Simulation summary

| crystal | space group | system | functional | remark | result |
|---|---|---|---|---|---|
| Al–N bond cleavage in Al(OH)2(H2O)-NH2 (a cluster model of AlN) by OH⁻ in aqueous solution | - | hydrolysis reaction, 3 additional explicit waters, etchant concentration 1 mol/L | DLPNO-CCSD(T)/CBS//B3LYP-D4 plus ωB97M-V/SMD solvation | this method missed its lab check; includes the metal's uptake of water; the metal may hold too few waters | relative Gibbs energy of the pre-reactive complex (25 °C, separated reactants as zero) -15.2 kJ/mol; free energy barrier to Al–N bond breaking measured from the isolated reactants at 25 °C -13.7 kJ/mol; Gibbs free energy change from the separated reactants to the product complex at 25 °C -28.9 kJ/mol |
| all-amorphous HfO2-on-InGaZn4O7 stack | - | O atom (bonded to 1 H at 0.98 Å, 1 Ga at 1.99 Å and 1 In at 2.18 Å; bonded to the added H; 5.4 Å into the amorphous InGaZn4O7 from the interface) at Si on Zn's site with added H (charge +3; 3.7 Å into the amorphous InGaZn4O7 from the interface) in a stack | r2SCAN ΔSCF on HSE06 geometries | atoms' shifts narrowly missed their lab check; one small model of the interface; includes a wider rearrangement of the stack | O 1s binding energy shift relative to the average inside the defect-free amorphous InGaZn4O7 2.10 eV |
| transfer of one chlorine atom from SiH2Cl2* to the surface, leaving SiH2Cl*, on NiSi(111) (Ni/Si-terminated, 8.6 preadsorbed CO/nm²) | - | cell cross-section 1.16 nm^2 | harmonic transition-state theory on optB88-vdW//rev-vdW-DF2 | the same calculation in rev-vdW-DF2 missed its lab check on clean surfaces' barriers; the surface itself rearranges; the layer rearranges into a higher form than its reference, and a lower one may exist; the barrier may be too high, as the path starts above the reactants' lowest state | log10 of the reverse rate coefficient in s⁻¹ per surface site at 300 °C, for unit coverages of the reacting species -17.6 |
| GaAl3P4 | P-43m | Sc on Al's site, an ordered alloy | DD-RSH-CAM | - | only stable charge state 0.00 e |